{"compound": "reaction ZrCp2Cl2* → Zr(cyclo[CCHCHCHCH])CpCl2* + H* on Si-terminated ZrSi2(021) (axes c < a < b)", "method": "optB88-vdW//rev-vdW-DF2", "remark": "the same calculation in rev-vdW-DF2 missed its lab check; the barrier may be far too high, as the path may not begin at the reactant's lowest pose", "reaction barrier measured from the adsorbed reactant [eV]": 1.20, "transition-state energy relative to the gas-phase reactant [eV]": 0.00}
{"compound": "polar orthorhombic (Pca21) Hf0.5Zr0.5O2 with Ba on 3.12% of the cation sites and W on 3.12% of the cation sites", "system": "zero stress, single Hf15Zr15BaWO64 SQS, single domain, axis 1 ∥ long axis, axis 3 ∥ P (fluorite reference)", "method": "HSE", "remark": "not checked against measurements", "piezo coefficient d33 [pm/V]": -3.3, "piezo coefficient d31 [pm/V]": -16.5, "piezo coefficient d32 [pm/V]": -0.7, "piezo coefficient d15 [pm/V]": -8.7, "piezo coefficient d24 [pm/V]": 6.2, "effective piezoelectric coefficient d33,f of a clamped film along c [pm/V]": -5.86}
{"compound": "AlN (aluminum nitride)", "system": "interstitial hydrogen atom adjacent to a beryllium substitutional on aluminum, charge -1, spin 1/2, about Cs symmetry, nucleus: H with 3 Al at 1.94 to 2.05 Å and 3 N at 2.01 to 2.14 Å, part of the defect and with the most spin", "method": "r²SCAN on HSE06 geometries", "remark": "this charge is never the stable one", "¹H isotropic hyperfine coupling constant [MHz]": 1110, "T(¹H) (A∥ = A_iso + 2T) [MHz]": 1.98, "Voronoi spin population of the atom [electrons]": 0.512}
{"compound": "TaI5* → TaI4* + I* on Cl-precovered, Si-terminated TaSi2(10-12) (7.9 Cl/nm²)", "system": "supercell area of 1.53 nm²", "method": "harmonic transition-state theory on r²SCAN+rVV10//rev-vdW-DF2", "remark": "the same calculation in rev-vdW-DF2 missed its lab check on clean surfaces' barriers; the surface itself rearranges; counts from the reactant's rearranged layer; the top may be too high, as its layer is in a higher form than the reactant's; may include a further rebuilding of the surface; any barrier to entering the layer is left out; only an estimate, as no saddle converged; may be too fast, as any rise to the separated fragments isn't counted", "log10 γ (reaction probability per gas-phase collision with the surface, no blocking by the layer, 300 °C)": -8.4}
{"compound": "Ni(cyclo[CCHCHCHCH])(CH2CHCH2) adsorbed on Ni/Si-terminated NiSi(010) (axes b < a < c)", "method": "r²SCAN+rVV10//rev-vdW-DF2", "remark": "the same calculation in rev-vdW-DF2 missed its lab check; an adsorbate's ring lies on the surface, and has nearly left its metal", "E_form (ref. Ni(s), CH4(g), H2(g)) [eV]": 7.59}
{"compound": "amorphous oxide with a metal composition of In:Ga:Zn = 2:1:3", "system": "O atom (bonded to 1 In and 2 Ga; to 2 In and 2 Ga without the defect; 2.50 Å from the defect) at an O vacancy holding one H (charge -1; as H on metal; the missing O was bonded to 1 In and 3 Zn; nearest metals In at 1.6 Å, Zn at 2.0 Å, Zn at 2.0 Å, Zn at 2.2 Å and Zn at 3.1 Å)", "method": "HSE06 on r²SCAN geometries", "remark": "such values missed their lab check; a learned potential made the glass; it may ionize in a larger cell; metals trap two of the electrons, and in HSE06 such forms are almost never as stable as charge +1; the sign means little, as η is near 1", "¹⁷O quadrupolar coupling constant C_Q [MHz]": -4.36}
{"compound": "baddeleyite-type hafnium oxide", "system": "tantalum substitutional on hafnium adjacent to a tin substitutional on hafnium, net spin moment: 0 μB for charge +1, 1 μB for charge 0, metastable defect configuration for charge 0", "method": "r²SCAN", "remark": "one charge is never the lowest (negative U); from an extrapolated curve; such barriers missed their lab check, and real ones can be far lower", "electron capture barrier E_b (classical, CCD, initial charge state q = +1) [eV]": 0.01}
{"compound": "the gas-phase dissociative ionization e⁻ + Sn(dmae)2 → Sn(dmae) + dmae⁺ (rearranged) + 2 e⁻", "system": "dmae: 2-dimethylaminoethoxo", "method": "PBE0-D3(BJ)//ωB97X-D3(BJ)", "remark": "not checked against measurements", "thermochemical threshold E_th(0 K) [eV]": 8.63}
{"compound": "hydroxylated α-Al2O3(0001), with 15.3 bridging OH per nm²", "system": "reaction O-H* + SiHMe(OEt)2 → O-SiHMe(OEt)* + EtOH (first ligand exchange), 1.37 nm² cell", "method": "r²SCAN+rVV10", "TS bond length of the new H-O bond [angstrom]": 1.91, "TS bond length of the new Si-O bond [angstrom]": 1.75, "saddle-point distance R(O···H) of the bond broken in the reaction [angstrom]": 0.98, "saddle-point distance R(Si···O) of the bond broken in the reaction [angstrom]": 1.79, "lower bound on the imaginary frequency of the transition state [cm^-1]": 922}
{"compound": "antiparallel bilayer of CdI2-type ZnCl2 on GaS midway between AbbA BaC and AbbA CbA stacking", "system": "stacking listed bottom to top, anions in uppercase, layers strained to a common in-plane lattice constant", "method": "HSE06-D3(BJ) on r²SCAN+rVV10 geometries", "remark": "not checked against measurements; sensitive to the layer spacing, which this method didn't relax", "stacking energy relative to AbbA BaC [meV per unit cell]": 12.50}
{"compound": "rhombohedral perovskite lanthanum aluminate", "system": "interstitial potassium atom, at the energy minimum of the migration path", "method": "r²SCAN", "remark": "rough, as the host's stress is far from linear; a rival form or path lies close; not checked against measurements", "minimum principal component of the elastic dipole tensor, charge state +1, Fermi level at the valence band maximum (positive for expansion) [eV]": 27.1, "intermediate principal component of the defect elastic dipole in charge state +1, Fermi energy at the valence-band maximum, positive for a defect that expands the host [eV]": 29.5, "maximum principal elastic dipole, charge +1, E_F − E_VBM = 0 (positive for expansion) [eV]": 43.3}
{"compound": "Co diffusion along the (10-11)[1-210] symmetric tilt grain boundary in hcp Ru", "method": "r²SCAN", "remark": "this method missed its lab check", "segregation energy from the energetically most favorable site in bulk ruthenium (negative if exothermic) [eV]": -0.43}
{"compound": "hexagonal lanthanum oxide", "system": "bismuth substitutional on lanthanum, q = 0", "method": "r²SCAN", "O Bader charge (one atom, 2.2 Å from the defect center) [e]": -1.33, "average partial charge from Bader analysis of 3 oxygen atoms 2.3 Å away from the defect center [e]": -1.34, "average partial charge from Bader analysis of 3 oxygen atoms 3.0 Å away from the defect center [e]": -1.42, "average partial charge from Bader analysis of 3 lanthanum atoms 3.8 Å away from the defect center [e]": 2.10, "O Bader charge (one atom, 3.8 Å from the defect center) [e]": -1.37, "average partial charge from Bader analysis of 4 lanthanum atoms 3.9 Å away from the defect center [e]": 2.09}
{"compound": "reaction MoO2(acac)2* → MoO(acac)2* + O* on Mo(110) precovered with 1.1 acac per nm²", "system": "1.75 nm² cell, acac: acetylacetonate", "method": "harmonic transition-state theory on r²SCAN+rVV10//rev-vdW-DF2", "remark": "the same calculation in rev-vdW-DF2 missed its lab check on clean surfaces' barriers; the saddle has no imaginary mode on a rigid slab; the search may have missed a lower arrangement of the layer; may be too fast, as any rise to the separated fragments isn't counted", "log10 γ (reaction probability per gas-phase collision with the surface, no blocking by the layer, 300 °C)": 0.0}
{"compound": "Ag (silver)", "system": "vacancy adjacent to substitutional molybdenum, at the energy minimum of the migration path", "method": "r²SCAN", "remark": "a rival form or path lies close; the same calculation in PBEsol missed its lab check", "Ω_rel [Å3]": -3.5}
{"compound": "4H-silicon carbide", "space_group": "P6_3mc", "system": "scandium substitutional on silicon adjacent to a gallium substitutional on silicon, lowest-energy configuration for each charge state", "method": "DD-r²SCAN", "remark": "the pair may not be bound; not checked against measurements", "minimum principal component of the elastic dipole tensor, charge state -2, Fermi level at the valence band maximum (positive for expansion) [eV]": 19.7, "intermediate principal component of the defect elastic dipole in charge state -2, Fermi energy at the valence-band maximum, positive for a defect that expands the host [eV]": 21.5, "maximum principal elastic dipole, charge -2, E_F − E_VBM = 0 (positive for expansion) [eV]": 23.4}
{"compound": "reactant complex of the gas-phase silylation Cu(acac)2 + SiH2Cl2 → Cu(SiHCl2)(acac) + Hacac", "system": "doublet; Hacac: acetylacetone (enol), acac: acetylacetonate", "method": "ωB97X-D3(BJ)", "entropy change from the isolated reactants at 298 K and 1 bar [J/(mol K)]": -150.3, "Hirshfeld charge of the first reactant fragment [e]": 0.02, "net spin population on the first reactant fragment": 1.00}
{"compound": "amorphous ternary oxide containing indium and zinc in a mole ratio of 2 to 1", "system": "Zn atom (bonded to 4 O; 2.97 Å from the defect) at an O vacancy holding two H (charge 0; as two H on metals; the missing O was bonded to 1 In and 2 Zn; nearest metals Zn at 2.0 Å, In at 2.1 Å, Zn at 2.3 Å, In at 3.4 Å and In at 3.4 Å)", "method": "LAK on r²SCAN geometries", "remark": "such values missed their lab check; a learned potential made the glass", "⁶⁷Zn NMR quadrupolar coupling parameter C_Q [MHz]": 22.2}
{"compound": "amorphous ternary oxide containing indium and zinc in a mole ratio of 1 to 3", "system": "Zn atom (bonded to 4 O; 3.56 Å from the defect) at an O vacancy holding one H (charge +1; as H on metal; the missing O was bonded to 2 In and 2 Zn; nearest metals Zn at 1.9 Å, Zn at 2.2 Å, In at 2.4 Å, In at 2.4 Å and Zn at 3.1 Å)", "method": "r²SCAN", "remark": "such values missed their lab check; a learned potential made the glass", "⁶⁷Zn NMR quadrupolar coupling parameter C_Q [MHz]": -17.6, "quadrupolar asymmetry parameter η_Q": 0.37}
{"compound": "β-Si3N4(0001) with NH2 at 6.0 × 10¹⁴ cm⁻² and NH at 6.0 × 10¹⁴ cm⁻²", "system": "reaction B-N-H* + AlCl3 → B-N-AlCl2* + HCl (next cycle's ligand exchange; following N-H* + BCl3 → N-BCl2* + HCl and then N-BCl2* + NH3 → N-BCl(NH2)* + HCl and then N-BCl(NH2)* + NH3 → N-B(NH2)2* + HCl; the grafted B is bonded to one NH of the surface), cell area 1.50 nm²", "method": "r²SCAN+rVV10", "remark": "not checked against measurements", "adsorption energy prior to reaction (negative values indicate binding) [eV]": -2.27, "energy of reaction ΔE_r (reactants and products both separated) [eV]": -1.01, "energy of the adsorbed products relative to the separated reactants, prior to desorption [eV]": -1.48, "desorption energy of the gaseous byproduct [eV]": 0.47}
{"compound": "Mg/Hf co-doped rocksalt AlN with 12.5% Mg and 12.5% Hf on the cation sites", "system": "fully relaxed Al36Mg6Hf6N48 supercell, one special quasi-random structure", "method": "LDA", "remark": "the same calculation in r2SCAN+rVV10 missed its lab check", "ΔE vs. wurtzite (B4) [meV per formula unit]": 47.0}
{"compound": "wurtzite BeO doped with 4.17% Mg on the cation sites", "system": "stress-free, single Be46Mg2O48 special quasirandom structure, lowest-barrier path found without constraints for polarization reversal in 48 formula units", "method": "HSE06 on r²SCAN+rVV10 geometries", "calculated E_gap (at the transition state) [eV]": 8.72}
{"compound": "reactant complex of the gas-phase protolysis Ni(tmeda)ClF + HF → Ni(tmeda)F2 + HCl", "system": "triplet; tmeda: tetramethylethylenediamine", "method": "r²SCAN-D4//ωB97X-D3(BJ)", "remark": "not checked against measurements", "H(298 K) − ΣH(free reactants, 298 K) [kJ mol⁻¹]": -78.3}
{"compound": "amorphous Ga-Zn oxide (Ga:Zn = 1:1)", "system": "Ga atom (with a share of the trapped electrons; neighbours O at 1.82, 1.90 and 2.00 Å; nearest metal Zn at 2.39 Å; 1.39 Å from the defect) at an O vacancy (charge 0; the missing O was bonded to 2 Ga and 1 Zn; nearest metals Ga at 1.4 Å, Zn at 1.8 Å, Ga at 2.0 Å, Zn at 3.1 Å and Zn at 3.2 Å)", "method": "r²SCAN", "remark": "not checked against measurements; a learned potential made the glass; with the core hole its sign may differ", "Ga 1s binding energy shift without final-state effects, relative to the Ga average in the defect-free film [eV]": -0.27, "defect-induced initial-state shift in the Ga 1s binding energy of the same atom [eV]": 0.20}